Crystal & Space group & System & Functional & Remark & Result \\
\hline
B4 ZnO & - & Pt dopant on a Zn site, charge +1, spin 1/2, about Cs symmetry, nucleus: Zn with 4 O at 1.95 to 2.03 Å, 3.07 Å from the atom with the most spin & PBEsol on HSE06 geometries & - & C$_Q$(⁶⁷Zn) 18.8 MHz; net spin within the atom's Voronoi cell 0.003 electrons \\
ZnGaInO$_4$ & P2/m & N-Sn pair (N$_{\mathrm{O}}$–Sn$_{\mathrm{Ga}}$), Ga and Zn ordered in rows, charge +1, spin 1/2, on the O site with 2 Ga and 2 Zn at a mean 2.03 Å, about C1 symmetry, nucleus: Zn with 4 O at 1.93 to 2.04 Å, 2.52 Å from the atom with the most spin & r2SCAN on HSE06 geometries & the sign means little, as η is near 1 & C$_Q$(⁶⁷Zn) 9.69 MHz \\
diamond cubic Si & - & Ge-Zn pair (Ge$_{\mathrm{Si}}$–Zn$_{\mathrm{Si}}$), charge 0, spin 1, about Cs symmetry, nucleus: Zn with 3 Si at 2.33 to 2.44 Å and 1 Ge at 2.50 Å, part of the defect, 2.5 Å from the atom with the most spin & DD-PBE0 on HSE06 geometries & the ground state is unsure & C$_Q$(⁶⁷Zn) -29.5 MHz; net spin within the atom's Voronoi cell 0.211 electrons \\